Within DFT-r2SCAN, Ti4GeC3 MAX phase is found to have an average net Bader charge per Ti atom of 1.67 e, an average net Bader charge per Ge atom of -1.00 e and an average net Bader charge per C atom of -1.89 e.
Sr2ZnO2Cl2 (I4/mmm) was studied in DFT-r2SCAN, where its average net Bader charge per Sr atom equals 1.60 e, its average net Bader charge per Zn atom equals 1.26 e, its average net Bader charge per O atom equals -1.41 e and its average net Bader charge per Cl atom equals -0.82 e.
Li4CoCl6 (Cc) was studied in r2SCAN+U, where its average net Bader charge per Li atom equals 0.91 e, its average net Bader charge per Co atom equals 1.21 e and its average net Bader charge per Cl atom equals -0.81 e.
Within DFT-r2SCAN, rhombohedral LiBa3SbO6 (No. 167) is found to have an average net Bader charge per Li atom of 0.91 e, an average net Bader charge per Ba atom of 1.55 e, an average net Bader charge per Sb atom of 2.93 e and an average net Bader charge per O atom of -1.42 e.
Within DFT-r2SCAN, CaYMg17 (R3m) is found to have an average net Bader charge per Ca atom of 1.33 e, an average net Bader charge per Y atom of 1.33 e and an average net Bader charge per Mg atom of 0.60 e.
orthorhombic Ce2NpN4 (No. 55) was studied in DFT-r2SCAN, where its average net Bader charge per Ce atom equals 1.91 e, its average net Bader charge per Np atom equals 2.28 e and its average net Bader charge per N atom equals -1.53 e.
tetragonal Y2NiGa7 (No. 99) was studied in DFT-r2SCAN, where its average net Bader charge per Y atom equals 1.67 e, its average net Bader charge per Ni atom equals -0.83 e and its average net Bader charge per Ga atom equals -0.36 e.
trigonal U2H2Br3Cl (No. 156) was studied in r2SCAN+rVV10, where its average net Bader charge per U atom equals 1.93 e, its average net Bader charge per H atom equals -0.60 e, its average net Bader charge per Br atom equals -0.65 e and its average net Bader charge per Cl atom equals -0.71 e.
Within DFT-r2SCAN, orthorhombic Ti4Sb2P (No. 55) is found to have an average net Bader charge per Ti atom of 1.21 e, an average net Bader charge per Sb atom of -1.42 e and an average net Bader charge per P atom of -1.99 e.
Pd4Ge (P-1) was studied in DFT-r2SCAN, where its average net Bader charge per Pd atom equals -0.14 e and its average net Bader charge per Ge atom equals 0.58 e.
Within r2SCAN+rVV10, trigonal CsSrScBr6 (No. 163) is found to have an average net Bader charge per Cs atom of 0.87 e, an average net Bader charge per Sr atom of 1.59 e, an average net Bader charge per Sc atom of 1.94 e and an average net Bader charge per Br atom of -0.73 e.
Within DFT-r2SCAN, orthorhombic Ba2Si2O5(OH)2·H2O (No. 43) is found to have an average net Bader charge per Ba atom of 1.66 e, an average net Bader charge per H atom of 0.64 e, an average net Bader charge per Si atom of 3.31 e and an average net Bader charge per O atom of -1.56 e.